Task: estimate the r²SCAN molecular dynamics result for the recoil ejection of SiO from the surface of β-Si3N4(10-10) (bare, then 2 N exchanged for 3 O, 3.0/nm²) (kick along the outward normal to the group SiO as a whole with ligands that it shared with its neighbours, which has 2 Si-N, 1 Si-O and 1 O-Si bonds to the surface and whose Si lies 0.88 Å below the highest atom, 1.32 nm² cell at 0 K, one trajectory after a recoil of 13.9 eV, the departing fragment being the kicked atoms with any ligands that hung on them, less any that have broken away).
Answer: magnetic moment within the departing fragment's atomic spheres (at 118.66 fs) 0.00 μB

Q: What does r²SCAN molecular dynamics give for the recoil ejection of HfF from the surface of fluorinated monoclinic HfO2(-111), with 18.3 F per nm², then modified (O replaced by 2 F: 2.3 per nm²) (kick along the outward normal to the group HfF as a whole, which has 4 Hf-F and 1 Hf-O bonds to the surface and whose Hf lies 2.01 Å below the highest atom, 1.31 nm² cell at 0 K, one trajectory after a recoil of 11.92 eV, the departing fragment being the kicked atoms with any ligands that hung on them, less any that have broken away)?
A: The magnetic moment within the departing fragment's atomic spheres (at 215.53 fs) is 0.20 μB.